Computed values

compound, space group, case, method, remark, result
pair of neutral Rh and Re atoms in vacuum, -, lowest unrestricted SCF solution located, scalar-relativistic ωB97M-V, unlike r2SCAN's, net number of unpaired spins (1.8 Å apart) 2
amorphous SiO2 structure of typical density obtained via bond-switching moves, -, "reaction Si-O + HF → Si-F + H-O of one molecule with one Si-O bond, for one 1.64 Å Si–O bond chosen for its low-energy transition state, attacked Si coordinated by 4 O, leaving O by 2 Si, Si–O–Si angle 129°", PBE0-D3(BJ) on r²SCAN+rVV10 geometries, the glass is a bond-switching model, "calculated gap of the cell at Γ (before the molecule comes) 8.31 eV; calculated gap of the cell at Γ (with the molecule beside it, before it reacts) 8.31 eV; calculated gap of the cell at Γ (in the product) 8.31 eV"
single Cu atom on a freestanding h-BN monolayer with a tetravacancy made by removing one boron atom and its three nearest neighbours, -, -, r²SCAN+rVV10, this method missed its lab check, "binding energy (at its deepest site, against the free atom, positive if bound) 2.05 eV; energy relative to bulk Cu (at its deepest site) 2.09 eV; energy relative to an adatom on the pristine sheet (at its deepest site) -1.47 eV"
reactant adduct in the vapor-phase ligand-exchange step MoF6 + Al(C2H5)3 → Mo(C2H5)F5 + Al(C2H5)2F, -, spin singlet, ωB97X-D3(BJ), -, Al-F distance (bond that the reaction forms) 2.24 Å; Al-F Mayer bond order (bond that the reaction forms) 0.10
Si0.5Ge0.5(100)-(2×1) slab with every dimer atom bonded to a single Cl, -, "etch step Cl2(g) → Cl (held as an anion, near the surface but with no covalent bond to it) + Cl (on the site's own Si and its neighbour Ge), with the surface's Si-Ge parted (the first reaction of Cl2 near the Si-Ge back bond of (*Ge)(*GeCl)(*Si)SiCl), cell area 1.22 nm²", transition-state theory on HSE06-D3(BJ)//r²SCAN+rVV10 with a ωB97M-V cluster correction, r2SCAN+rVV10 missed its lab check on barriers; another bond may react more easily; one random arrangement of the alloy, "log10 of the rate of crossing the barrier in s⁻¹ (from the gas at 1 Torr, per free site, 25 °C) -10.9; log10 of the rate of crossing the barrier in s⁻¹ (from the gas at 1 Torr, per free site, 250 °C) -5.2; log10 of the rate of crossing the barrier in s⁻¹ (from the gas at 1 Torr, per free site, 600 °C) -2.0; log10 of the rate constant of crossing the barrier in s⁻¹ (from the adsorbed state, 25 °C) -3.8; log10 of the rate constant of crossing the barrier in s⁻¹ (from the adsorbed state, 250 °C) 2.9"
the gas-phase dissociation Zn(OtBu) → Zn + OtBu, -, -, ωB97M-V//ωB97X-D3(BJ), not checked against measurements, bond dissociation energy at 0 K 1.21 eV
β-Si3N4, P63/m, "interstitial Al, in the lowest form on its migration path", HSE06 hybrid DFT, not checked against measurements, "lowest principal value of the elastic dipole (positive if it expands the crystal) (charge +3, Fermi level at the valence band top) 0.7 eV; middle principal value of the elastic dipole (positive if it expands the crystal) (charge +3, Fermi level at the valence band top) 0.7 eV; highest principal value of the elastic dipole (positive if it expands the crystal) (charge +3, Fermi level at the valence band top) 3.2 eV"
"O in an interstitial site at the commensurate RuAl(110)/TaN(0001) interface, TaN in the WC-type structure with Ta termination", -, "one solute atom per 1.51 nm², with TaN strained 1.6% and -0.5% to fit a 6:10 surface-cell match at 24.7° rotation", RPBE, "not checked against measurements; an idealized interface, with no sites tried inside the TaN", segregation energy from an interstitial site in bulk RuAl (negative if bound) (most stable site) -1.73 eV
"F-transfer step from adsorbed BH2F to the Mo(110) surface, BH2F* → BH2* + F*", -, -, harmonic transition-state theory on RPBE//rev-vdW-DF2, -, "log10 of the forward rate constant in s⁻¹ (200 °C) 6.6; log10 of the forward rate constant in s⁻¹ (300 °C) 7.7; log10 of the forward rate constant in s⁻¹ (400 °C) 8.5; log10 of the backward rate constant in s⁻¹ (300 °C, per site at unit coverages) 5.2; log10 of the reaction probability per collision from the gas (300 °C) 0.0"
2H-MoTe2, -, antimony at the molybdenum position, r²SCAN+rVV10 with HSE06 band edges, "a charge may not be stable; unreliable, as a larger cell changes the relaxation energy greatly; this method missed its lab check on levels", relaxation energy (electron capture at charge 0) 0.06 eV
"single aluminum atom on the clean, distorted (100) face of cubic TaN", -, no chemical reaction with the support, r²SCAN+rVV10, "this method missed its lab check; the slab's magnetism may be an artefact; a soft, vacancy-free slab, unlike the real crystal", binding energy against the free atom (positive if bound) 3.38 eV
polar o-HfO2 with 3.12% of the cations replaced by Ba and 1.56% of the O sites left vacant as compensation, -, "Hf31BaO63 SQS (one configuration), (111) film strained biaxially by -3%, collective polarization reversal, o-t-o path", r²SCAN+rVV10, "not checked against measurements; the tetragonal structure is no minimum here, so the path may pass by others", "switching barrier 93.5 meV per formula unit; energy of the reversed state relative to the start, with the dopants left in place 84.6 meV per formula unit; spontaneous polarization (half the charge switched along c) 56.2 μC/cm²; spontaneous polarization (normal to the film) 33.9 μC/cm²"
amorphous InGaZnO4 of low density (5.53 g/cm³), -, "O atom (bonded to 2 In, 1 Ga and 1 Zn at 1.91 to 2.55 Å), defect-free, quenched sample 1", r²SCAN with semicore states, such values missed their lab check; a learned potential made the glass, quadrupole coupling C_Q of ¹⁷O 2.92 MHz
wurtzite AlN containing 8.33 at.% lutetium relative to total cations, -, "(0001) film, biaxial strain ε = -2%, one quasi-random cation arrangement in an Al44Lu4N48 cell", DFT-LDA, the same calculation in r2SCAN+rVV10 missed its lab check, electromechanical coupling kt² 5.7 %
(111) SrO/BaO superlattice in the rock-salt structure, -, "space group R-3m, 1 then 1 cation planes repeated, stress-free, pseudocubic axes c ≥ b ≥ a", r²SCAN+rVV10, not checked against measurements, lattice constant a 5.331 Å; lattice constant b 5.331 Å; lattice constant c 5.331 Å; volume per formula unit 37.88 Å³; largest deviation of a cell angle from 90° 0.3 degrees
"F-covered monoclinic HfO2(-111), 18.3 F atoms/nm²", -, "etch step *HfF4 + *O + HF(g) + H2O(g) → *HfF4-F + *O-H + H2O(g) (HF splitting its H-F bond over HfF4 and O, with H2O as the proton's relay), seven-coordinate hafnium site, initial bond distances 1.96, 1.98, 2.22 Å to oxygen and 2.01, 2.05, 2.14, 2.34 Å to fluorine, 1.31 nm² cell", HSE06-D3(BJ)//r²SCAN+rVV10, "not checked against measurements; other bonds change too; the surface is metastable, as it has a lower form", "reaction energy (from the separated reactants to the separated products) 0.62 eV; reaction energy (from the separated reactants to the separated products, at the best site found) 0.03 eV"
gaseous tBu-dad, -, "name: 1,4-di-tert-butyl-1,4-diazabutadiene", PBE0-D3(BJ)//ωB97X-D3(BJ), not checked against measurements, anion vertical detachment energy 0.68 eV
a-La2O3 on a-SiO2, -, Si atom (bonded to 4 O at 1.58 to 1.68 Å; 0.1 Å into the amorphous La2O3 from the interface) in a stack, r²SCAN ΔSCF on HSE06 geometries, atoms' shifts narrowly missed their lab check; one small model of the interface; the frozen core made Si's shifts 12% too large in test molecules; includes this model's interface dipole, core-level Si 2p binding-energy shift (relative to the mean line inside the amorphous SiO2) -2.30 eV
GaF3(01-12) with one added GaF3 unit, -, "reaction Ga(hfac)2* + F* + Hhfac(g) → Ga(hfac)3* + HF(g) at the added Ga atom (originally bonded to 6 F), cell area 2.01 nm²", HSE06-D3(BJ)//r²SCAN+rVV10, not checked against measurements; a state may be metastable, reaction energy of the ligand's uptake 0.52 eV
substitutional C at the Ti site 4.7 Å below the Si-terminated C54-TiSi2(111) surface, -, "a < b < c setting, C relaxes off-site", rev-vdW-DF2, "the clean surface is partly reconstructed; metastable, as a structure with a displaced host atom lies lower", height of C above the clean surface's top atoms -3.28 Å; displacement of C from the lattice site 1.79 Å; distance from C to the nearest Si 1.90 Å; distance from C to the nearest Ti 2.05 Å; Bader charge of C -2.20 e; largest displacement of a host atom 0.41 Å
P6₃mc phase of GaN with 2.08% of its nitrogen atoms replaced by tellurium (9.2×10²⁰ cm⁻³), -, "host at its undoped r2SCAN lattice constants, with an ordered array of neutral impurities", r2SCAN meta-GGA, the same calculation in HSE06 missed its lab check, change from spin-orbit coupling in the optical effective mass (undoped host with as many electrons in rigid bands) 0.0 %
pristine W(110), -, "MoOF4 adsorbed on a full inhibitor layer of butanethiol (bound by BuSH → C4H9* + S* + ½ H2; 2.7 per nm²), supercell area of 1.48 nm²", transition-state theory on rev-vdW-DF2//r²SCAN+rVV10, "not checked against measurements; the inhibitors move aside, over an unknown barrier; with estimated vibrations", Arrhenius activation energy of molecular desorption (400 °C) 2.32 eV; log10 of the rate constant of molecular desorption in s⁻¹ (250 °C) -3.9; log10 of the rate constant of molecular desorption in s⁻¹ (400 °C) 1.1; log10 of the rate constant of molecular desorption in s⁻¹ (550 °C) 4.3
the reaction Ru(PF3)* → Ru* + PF3* on Ru(0001) precovered with 5.9 CO per nm², -, 1.02 nm² cell, optB88-vdW//rev-vdW-DF2, the same calculation in rev-vdW-DF2 missed its lab check on clean surfaces' barriers, activation barrier from the adsorbed reactant 0.33 eV; reverse activation barrier from the separately adsorbed products 0.49 eV
4H-SiC, "P6_3mc, hexagonal", "silicon on the carbon site paired with vanadium at the silicon position, 4H phase, +1 charge state, C_3v configuration", HSE06 at r²SCAN's lattice, -, mean distance from Si to 3 Si neighbours (for the defect's Si) 2.198 Å
clean CoSi2(111) with the surface stacking sequence Si/Co/Si, -, "N atom (bonded to 2 C and Ta, and to Si of the surface) of intact adsorbed Ta(NMe2)5, surface concentration Γ = 0.91 nm⁻²", RPBE ΔSCF on r²SCAN+rVV10 geometries, "its lab check passed, but had no case like this; at best metastable, as a reacted form is lower", "core-level N 1s binding energy (from the Fermi level, calibrated to one measured line) 398.99 eV"
gaseous InMe, -, name: methylindium, B2GP-PLYP-D3(BJ)//ωB97X-D3(BJ), not checked against measurements; more diffuse functions might bind the anion more, adiabatic electron affinity 0.11 eV; anion vertical detachment energy 0.09 eV
aqueous H2O2 oxidation of the Si–H bond in the SiGe model cluster SiH(GeH3)F–H, -, "stepwise oxidation mechanism, 3 additional explicit waters, etchant concentration 1 mol/L", r²SCAN-D4/SMD//B3LYP-D4, this method missed its lab check, "Gibbs energy barrier at 25 °C (largest rise from the reactants or any minimum reached first) 60.5 kJ/mol; log10 of the Eyring rate per bond in s⁻¹ (25 °C, 1 mol/L of etchant) 2.2"
zinc-blende BP, -, "lanthanum at the boron position, charge state 0, optimized geometry with off-center La", HSE06 (partly with r²SCAN force constants) + T-matrix and Boltzmann transport, "the same calculation in r2SCAN missed its lab check; from a small supercell, whose images affect the defect strongly; rough, as an atom is too loosely held to be harmonic; the force constants are rough", lattice thermal conductivity at 300 K (1e17 defects/cm³) 529 W/(m K); lattice thermal conductivity at 300 K (1e18 defects/cm³) 488 W/(m K); lattice thermal conductivity at 300 K (1e19 defects/cm³) 320 W/(m K); lattice thermal conductivity at 300 K (1e20 defects/cm³) 99.0 W/(m K)
amorphous Al2O3 with an unpassivated surface, -, "reaction Al* + 3 HCl(g) + NH3(g) → Al vacancy holding 3 H + AlCl3(NH3)(g) at a top Al atom (originally bonded to 3 O), cell area 1.11 nm²", ωB97M-V//r²SCAN+rVV10, not checked against measurements; one patch of a glass that a learned potential made, overall reaction energy per atom removed -3.63 eV
thermal atomic layer deposition of Mo3Si from MoF6 followed by SiH3N(CH3)2 on the Si-terminated Mo3Si(110) surface, -, "doses: 10 Pa for 2 s then 100 Pa for 10 s, with 5 s purges", a mean-field microkinetic model on optB88-vdW//rev-vdW-DF2 (worse than guessing on published processes), "this model missed its lab check; some by-products' volatility is assumed; saturation is unsure, as dense layers rebuild the surface; self-limited growth, off the film's composition, with solid C favoured", net Mo growth per cycle (100 °C) 1.0 atoms/nm²; net Si growth per cycle (100 °C) 2.0 atoms/nm²
O vacancy with added 2 H near the interface of orthorhombic Hf0.5Zr0.5O2(100) on amorphous SiO2, -, "0.3 Å from interface 1, on the orthorhombic Hf0.5Zr0.5O2 side", HSE06 hybrid DFT, one site in one model, net spin moment (charge state -2) 0.00 μB
Sc(MeCp)2 adsorbed on Sc/Si-terminated ScSi(010) (axes c < a < b), -, -, RPBE//rev-vdW-DF2, the same calculation in rev-vdW-DF2 missed its lab check, "formation energy (against Sc(s), CH4(g) and H2(g)) 11.99 eV"